Calculated properties

Calculations on the TiN/o-Hf0.5Zr0.5O2/TiN stack in short circuit ((001)-oriented Pca2_1 film, Ti-terminated (111) electrodes) (8 cation planes thick, ordered alloy, rock-salt TiN strained to fit the film, abrupt single-domain model, polarization counted from cubic fluorite, with Ta in place of all the outermost cations and 1/2 O added for each outermost cation at its top interface, polarized away from the top interface, at the interface that the polarization points away from) with r²SCAN+rVV10 (remark: not checked against measurements; the film became distorted at an interface; the film reconstructed here) yield an areal density of contacts from the film's O to the electrode's Ti of 34.1 per nm², a shortest length of contacts from the film's O to the electrode's Ti of 2.04 Å, a mean length of contacts from the film's O to the electrode's Ti of 2.15 Å, an areal density of contacts from the film's Ta to the electrode's Ti of 22.7 per nm², a shortest length of contacts from the film's Ta to the electrode's Ti of 2.83 Å and a mean length of contacts from the film's Ta to the electrode's Ti of 3.17 Å.